Calculated properties

Within HSE, the point defect Na_{Al} in monoclinic GaAl7N8 [#8] (an ordered alloy, on the 2a site with 4 N neighbours at a mean 1.90 Å, with the pure elements as reservoirs) (remark: not checked against measurements) is found to have a defect formation energy at the valence band maximum (q = +1) of 7.06 eV and a defect formation energy at the valence band maximum (q = 0) of 7.88 eV.
Within HSE06 on r2SCAN geometries, an O atom (bonded to 1 Ga and 3 Zn; 2.80 Å from the defect) at an O vacancy holding one H (charge -1; as H on metal; the missing O was bonded to 1 Ga and 2 Zn; nearest metals Ga at 1.8 Å, Zn at 1.9 Å, Zn at 2.5 Å, Ga at 2.9 Å and Zn at 3.4 Å) in amorphous In-Ga-Zn oxide (In:Ga:Zn = 1:3:6) (remark: such values missed their lab check; a learned potential made the glass; it may ionize in a larger cell; metals trap two of the electrons, and in HSE06 such forms are almost never as stable as charge +1) is found to have a C_Q (e²qQ/h) of ¹⁷O of 2.77 MHz.
The reaction O-H* + Ni(EtCp)2 → O-Ni(EtCp)* + EtCpH (first ligand exchange) on α-cristobalite SiO2(101) with 4.9 Q3 silanols (single Si-OH) per nm² (1.63 nm² cell) was studied in r2SCAN+rVV10, where its zero-point energy correction to the activation energy from the adsorbed state equals -0.12 eV, its ZPE correction to the transition state energy, referenced to the separated reactants equals -0.12 eV, its ZPE(adsorbed state before reaction) − ZPE(separated reactants) equals 0.00 eV and its zero-point energy correction to the reaction energy from the separated reactants to the separated products equals -0.01 eV.
an N dangling bond (backed by two Ga and one Al) with Se in place of the N near the interface of Al2O3 on Al0.25Ga0.75N(0001) (1.3 Å into the Al0.25Ga0.75N from interface 2, the N face, (000-1), of Al0.25Ga0.75N against Al2O3) was studied in HISS (remark: one site in one model; not checked against measurements), where its passivation reaction energy (negative if exothermic) exchanging atoms with trigonal Se and N2 molecules (Fermi level at mid-gap of Al0.25Ga0.75N) equals -0.90 eV.
Within r²SCAN, Li diffusion by exchange with a vacancy in hexagonal Ti2AlN [#194] (on Al's site, paired with a vacancy of Al) is found to have a Li magnetic moment in the lowest-energy configuration of 0 μB, a relaxation volume Ω_rel of the lowest-energy state of 2.8 Å3, a minimum Li-Ti distance in the ground state of 2.85 Å and a minimum Li-Al distance in the ground state of 2.92 Å.
Within r2SCAN (VASP), Ca substituting for Cd at the I2 intrinsic stacking fault on (0001) in hexagonal CdSe [#186] (charge 0) is found to have a Bader charge of Ca at the site nearest the fault plane of 1.5 e, a minimum Ca–Se separation for the site nearest the fault plane of 2.804 Å, an off-site shift Δr(Ca) at the site closest to the fault of 0.01 Å, a Bader charge on Ca in the bulk-like region far from the fault of 1.5 e, a minimum Ca–Se distance far from the fault plane of 2.806 Å and an off-center displacement of Ca far from the fault of 0.05 Å.
A Be_{Ga}-V_{Ga} pair in GaN (charge -2, spin 1, about C1 symmetry, nucleus: Ga with 4 N at 1.92 to 1.99 Å, 3.74 Å from the atom with the most spin) was studied in DD-PBE0 on HSE06 geometries, where its nuclear quadrupole coupling constant (NQCC) of gallium-69 equals 20.6 MHz and its integrated spin magnetization in the atom's Voronoi volume equals -0.005 electrons.
Within RPBE, a V_O defect in the vicinity of the interface between a-Al2O3 and the (11-20) surface of ZnO (5.3 Å into the amorphous Al2O3 from interface 1, total charge 0, reaction: the O vacancy + H2 → 2 H on its cations) (remark: one path at one site in one model; not checked against measurements) is found to have an E_TS − E_IS of 0.73 eV, a reverse barrier of 1.71 eV and a ΔE_rxn of -0.98 eV.
the aqueous equilibrium [Ga(H2O)6]³⁺ + C6H15NO3 ⇌ [Ga(C6H15NO3)(H2O)5]³⁺ + H2O (ligand, in any protonation state: triethanolamine) was studied in ωB97M-V/C-PCM//B3LYP-D4 with no outer waters (remark: the same calculation in ωB97M-V/SMD missed its lab check), where its log10 of the association constant at 25 °C equals 15.8.
Within RPBE on rescaled r2SCAN geometries, one oxygen atom introduced into the amorphous Zr41Si11N48 structure (mean over cells, most stable site half filled in equilibrium with ideal triplet O2 gas) (remark: not checked against measurements; a most stable site has a host atom moved to another place, and a lower one may have been missed; the glass itself settled at a site, which makes this unsure; a site's energy may be too low, if the glass itself settled; a learned potential made the glass) is found to have a decadic logarithm of the 25 °C gas pressure in bars of -141.2, a decadic logarithm of the 100 °C gas pressure in bars of -110.9 and a decadic logarithm of the 400 °C gas pressure in bars of -57.3.
The point defect Si_{In} in cubic InAl3As4 [#215] (an ordered alloy) was studied in r²SCAN, where its r_min(Si–As), charge state q = -1 equals 2.41 Å and its off-center displacement of Si (charge state -1) equals 1.36 Å.
Within transition-state theory on r2SCAN+rVV10, a single In adatom on clean AlN(10-10) (remark: this method missed its lab check on barriers; only a scale, as the barrier is under 3 kT) is found to have a site-to-site jump frequency per path along the easiest direction at 250 °C of 1.3e+11 s⁻¹ and a site-to-site jump frequency per path along the easiest direction at 400 °C of 2.2e+11 s⁻¹.
Within r²SCAN, an O atom (bonded to 4 Zn; 3.85 Å from the defect) at interstitial H (charge -1; as H on metal; nearest metals Zn at 1.8 Å, In at 2.0 Å, Zn at 2.8 Å, Zn at 3.0 Å and In at 3.0 Å) in amorphous In-Zn mixed oxide with a molar In-to-Zn ratio of 1:2 (remark: such values missed their lab check; a learned potential made the glass; usually not the lowest form at this charge; the sign means little, as η is near 1) is found to have a C_Q (e²qQ/h) of ¹⁷O of 1.97 MHz and a quadrupole asymmetry parameter η of 0.96.
Si–O bond cleavage in the low-k organosilicate cluster model Si(OSiH3)(CH3)2–OSiH3 by HF2⁻ with NH4⁺ in aqueous solution (3 further explicit waters, etchant at 1 mol/L, its parts already together, associative path) was studied in ωB97M-V/SMD//B3LYP-D4 (remark: this method missed its lab check; the change with temperature is unreliable), where its ΔG‡(80 °C, largest rise from reactants or any earlier minimum) equals 88.7 kJ/mol and its log10(k_Eyring/s⁻¹) per bond at 80 °C with 1 mol/L pre-associated etchant equals -0.2.
H atom transfer from adsorbed CH2OH to the Al-terminated NiAl(100) surface, leaving HCHO* was studied in rev-vdW-DF2 (remark: not checked against measurements), where its reaction energy for separately adsorbed reactants and products equals -0.94 eV.
Within r2SCAN ΔSCF, an O atom (neighbours In at 2.08 Å (which has 5 O), In at 2.20 Å (6 O), In at 2.22 Å (5 O), In at 2.34 Å (5 O); 2.47 Å from the defect) at an O vacancy (charge +2; the missing O was bonded to 3 In and 1 Zn; nearest metals In at 2.2 Å, In at 2.4 Å, Zn at 2.7 Å, In at 2.7 Å and Zn at 2.9 Å) in amorphous indium gallium zinc oxide with an atomic ratio of In:Ga:Zn = 3:1:1 (remark: not checked against measurements; a learned potential made the glass; without the cell's charged background, about 0.2 eV higher per unit of positive charge) is found to have an O 1s core-level binding energy shift relative to the O average in the defect-free film of 0.50 eV.
the aqueous cleavage of the Ge-O bond of Ge(OH)3-OSiH3 (a cluster model of SiGe's oxide) by oxalic acid (3 further explicit waters, etchant at 1 mol/L, an alternative to the lowest path found, associative path) was studied in ωB97M-V/C-PCM//B3LYP-D4 (remark: this method missed its lab check), where its ΔG‡(25 °C, largest rise from reactants or any earlier minimum) equals 61.0 kJ/mol.
Within r2SCAN + Kubo-Greenwood on PBEsol geometries, randomly placed Sn atoms on Si sites in CoSi2 [Fm-3m] (5.8 per 100 lattice sites, or 9% of the Si sites, atoms at rest, averaged over directions) (remark: the extrapolation to zero broadening is over 20% unsure) is found to have a residual (zero-temperature) resistivity of 8.5 μΩ-cm and a specific residual resistivity of the defects ρ_0/c of 1.5 μΩ cm per % of sites.
Cl on As's site in zinc-blende GaAs [F-43m] (charge 0, C2v symmetry) was studied in r²SCAN, where its average distance between the defect Cl and its 2 neighbouring Ga atoms in a supercell of 64 lattice sites sampled at a single k-point equals 2.408 Å and its net spin magnetic moment equals 0 μB.
Within PBEsol on HSE06 geometries, a Zn_{Ga}-V_{O} pair in monoclinic Ga2O3 (charge 0, spin 1/2, on the O site with 3 Ga at a mean 1.91 Å and the Ga site with 6 O at a mean 2.00 Å, about C1 symmetry, nucleus: Ga with 5 O at 1.91 to 1.98 Å, 3.51 Å from the atom with the most spin) (remark: this charge is never the stable one; the isotropic part lacks core polarization) is found to have a ⁶⁹Ga isotropic hyperfine coupling of 129 MHz and an axial hyperfine coupling constant b of ⁶⁹Ga (with A∥ = a + 2b) of 6.17 MHz.
Within HSE06 on r2SCAN geometries, an O atom (bonded to 1 In, 1 Ga and 2 Zn; 2.84 Å from the defect) at an O vacancy (charge 0; the missing O was bonded to 1 Ga and 3 Zn; nearest metals Zn at 1.2 Å, Ga at 1.9 Å, Zn at 2.3 Å, Zn at 2.6 Å and Zn at 3.6 Å) in amorphous indium gallium zinc oxide with an atomic ratio of In:Ga:Zn = 2:1:2 (remark: such values missed their lab check; a learned potential made the glass) is found to have a C_Q (e²qQ/h) of ¹⁷O of -2.65 MHz.
the third transition state in the aqueous cleavage of the Si-Si bond of Si(OH)3-Si(OH)3 (a cluster model of silicon) by HF (3 further explicit waters, etchant at 1 mol/L, associative path; at this point: 2 H transfers) was studied in B3LYP-D4/C-PCM, where its Si–Si(leaving group) distance equals 4.355 Å and its magnitude of the imaginary vibrational frequency equals 943 cm^-1.
Randomly distributed O interstitials in cubic CoSi [#198] (6.2 per 100 lattice sites, begun with parallel moments) was studied in GGA-PBEsol, where its root mean square deviation (RMSD) of atomic positions from the lattice sites equals 0.19 Å, its largest principal strain against the perfect crystal at equal volume, in any cell, uncertain by up to 2 points equals 0.9 %, its average number of Si neighbors per interstitial atom equals 2 and its average number of Co neighbors per interstitial atom equals 2.
Within GGA-PBEsol, the band of the bend of OH bonded to two Hf (mixed with the bend of OH bonded to three Hf; the 4th highest in wavenumber of 4 such; one mode per cell) at the reacting site after the step O-H* + HfCl4 → O-HfCl3* + HCl on hydroxylated monoclinic HfO2(001), with 7.6 bridging OH per nm² (1.1 nm² cell) (remark: not checked against measurements; the product may have lower forms; less sure, as it couples to atoms that were held) is found to have an I_IR per cell (E ⊥ surface) of 33 km/mol.